Computed values

[GGA-PBEsol] hexagonal Mg14InBi in No. 187, neutral interstitial He atom (He(i)), supercell of 48 atoms: density of states within about 0.4 eV of the Fermi energy = 0.415 states/eV per atom
[BEEF-vdW] WMoCrC3 in P3m1, neutral W-on-Mo antisite, 24-atom cell (remark: doubtful: the average over energy may be far from the value at the Fermi level itself, and can even change the other way): density of states within about 0.4 eV of the Fermi energy = 0.257 states/eV per atom
[r2SCAN+D3(BJ)-ATM] B2 RuSi, Re replacing Si (Re(Si)), sublattice concentration 1/16: density of states within about 0.4 eV of the Fermi energy = 0.198 states/eV per atom, spin polarisation of the electronic states near the Fermi level = 10.09 %, net magnetic moment of the simulation cell (spin only) = 2.292 μB, largest single-site spin moment (m_max) = 1.500 μB
[rVV10] Hf3TiSe6Te2 in P2/m, I substituting for Te, 1 in 4: density of states within about 0.4 eV of the Fermi energy = 0.391 states/eV per atom
[GGA-PBEsol] tetragonal PtRh2S4 in No. 141, Bi replacing S (Bi(S)), sublattice concentration 1/16: density of states within about 0.4 eV of the Fermi energy = 0.453 states/eV per atom
[r²SCAN] tetragonal RhCoNiAl in No. 119: density of states within about 0.4 eV of the Fermi energy = 0.730 states/eV per atom, spin polarisation of the electronic states near the Fermi level = -58.30 %, largest single-site spin moment (m_max) = 1.840 μB
[r²SCAN] hexagonal Mn3Fe3Ge2 in No. 187, neutral Mn-on-Fe antisite (Mn(Fe)), supercell of 24 atoms: density of states within about 0.4 eV of the Fermi energy = 0.711 states/eV per atom, spin polarisation of the electronic states near the Fermi level = -32.44 %, net magnetic moment of the simulation cell (spin only) = 53.97 μB, largest single-site spin moment (m_max) = 3.506 μB
[r²SCAN] Nb7C3N4 in P-6m2, P substituting for N (site 2 of 2), 8.33% P: density of states within about 0.4 eV of the Fermi energy = 0.463 states/eV per atom